DFT results

formula & system & functional & remark & result \\
\hline
amorphous InGaZnO$_{4}$ quenched at 3 K/ps & random atom, defects: none & r2SCAN ΔSCF & not checked against measurements; a learned potential made the glass & chemical shift of the O 1s binding energy with respect to its average in the defect-free film, averaged over the 3 O atoms bound to 1 Ga and 3 Zn 0.14 eV; chemical shift of the O 1s binding energy with respect to its average in the defect-free film, averaged over the 5 O atoms bound to 2 In and 1 Ga -0.30 eV; O 1s core-level shift (CLS) averaged over the 4 sites with 2 In, 1 Ga and 1 Zn as bonded neighbours, referenced to the mean O binding energy in the defect-free film -0.14 eV; chemical shift of the O 1s binding energy with respect to its average in the defect-free film, averaged over the 3 O atoms bound to 3 In and 1 Ga 0.10 eV; chemical shift of the O 1s binding energy with respect to its average in the defect-free film, averaged over the 6 O atoms bound to 1 In and 2 Ga 0.19 eV; O 1s core-level shift (CLS) averaged over the 6 sites with 1 In, 1 Ga and 1 Zn as bonded neighbours, referenced to the mean O binding energy in the defect-free film -0.14 eV \\
gas-phase reaction Te(iPr)2 + HF → Te(iPr)F + C3H8 & - & ωB97M-V//PBE0-D3(BJ) & not checked against measurements; the barrier from the reactants' complex may be much higher & single-step enthalpy of the transition state relative to separated reactants at 298 K 208.9 kJ/mol; Δ‡G (one step, 298 K, 1 bar, from separated reactants) 247 kJ/mol; Δ‡G (one step, 500 K, 1 bar, from separated reactants) 274 kJ/mol; Δ‡G (one step, 700 K, 1 bar, from separated reactants) 301 kJ/mol \\
La-doped m-ZrO$_{2}$ (P21/c), 6.25 cat% La, with 1.56% compensating O vacancies & epitaxial constraint: polar phase (001), biaxial strain 0%, orientation of lowest energy for this phase, 1 SQS, Zr$_{30}$La$_{2}$O$_{63}$ & r2SCAN+rVV10 & - & volume per cation site 35.31 Å^3; (σ$_{xx}$ + σ$_{yy}$)/2 with z along the plane normal, tensile positive -0.8 GPa \\
gas-phase dissociative ionization e⁻ + Ir(thd)(CO)2 → Ir(thd)(CO)⁺ + CO + 2 e⁻ & thd: 2,2,6,6-tetramethyl-3,5-heptanedionato & B2GP-PLYP-D3(BJ)//ωB97X-D3(BJ) & not checked against measurements; includes a large, rough spin-orbit shift & 0 K thermochemical limit for the reaction 10.65 eV \\